An O atom (bonded to 3 Ga; 3.63 Å from the defect) at interstitial H (charge +1; as a hydroxyl; nearest metals Ga at 2.3 Å, Ga at 2.4 Å, Ga at 2.7 Å, Ga at 2.9 Å and Ga at 3.0 Å) in amorphous Ga-Zn oxide (Ga:Zn = 5:1) was studied in DFT-r2SCAN (remark: not checked against measurements; a learned potential made the glass; without the cell's charged background, about 0.2 eV higher per unit of positive charge; with the core hole its sign may differ), where its initial-state O 1s core-level binding energy shift relative to the O average in the defect-free film equals 0.26 eV and its initial-state ΔBE(O 1s) vs. the same atom without the defect equals 0.19 eV.
An O atom (bonded to 2 Ga and 1 Zn; 3.53 Å from the defect) at interstitial H (charge -1; as a hydroxyl; nearest metals Zn at 2.3 Å, Ga at 2.4 Å, Zn at 2.9 Å, Ga at 2.9 Å and Ga at 3.1 Å) in amorphous gallium zinc oxide with an atomic Ga:Zn ratio of 2:1 was studied in DFT-r2SCAN (remark: not checked against measurements; a learned potential made the glass; metals trap two of the electrons; includes a lasting rearrangement of the glass; without the cell's charged background, about 0.2 eV higher per unit of positive charge; with the core hole its sign may differ), where its initial-state O 1s core-level binding energy shift relative to the O average in the defect-free film equals 0.54 eV and its initial-state ΔBE(O 1s) vs. the same atom without the defect equals -0.26 eV.
Within DFT-r2SCAN, an O atom (bonded to 2 In, 1 Ga and 1 Zn; 3.79 Å from the defect) at interstitial H (charge +1; as a hydroxyl; nearest metals In at 2.5 Å, Ga at 2.6 Å, In at 2.7 Å, In at 2.7 Å and In at 2.7 Å) in amorphous In-Ga-Zn-O (In:Ga:Zn = 3:1:1) (remark: not checked against measurements; a learned potential made the glass; without the cell's charged background, about 0.2 eV higher per unit of positive charge; with the core hole its sign may differ) is found to have an initial-state O 1s core-level binding energy shift relative to the O average in the defect-free film of -0.56 eV and an initial-state ΔBE(O 1s) vs. the same atom without the defect of -0.01 eV.
Within DFT-r2SCAN, an O atom (bonded to 4 In; 2.92 Å from the defect) at an O vacancy (charge +2; the missing O was bonded to 3 In; nearest metals In at 1.9 Å, In at 2.1 Å, In at 3.0 Å, In at 3.6 Å and In at 3.7 Å) in amorphous indium zinc oxide with an atomic In:Zn ratio of 5:1 (remark: not checked against measurements; a learned potential made the glass; includes a lasting rearrangement of the glass; without the cell's charged background, about 0.2 eV higher per unit of positive charge; with the core hole its sign may differ) is found to have an initial-state O 1s core-level binding energy shift relative to the O average in the defect-free film of 0.05 eV and an initial-state ΔBE(O 1s) vs. the same atom without the defect of 0.00 eV.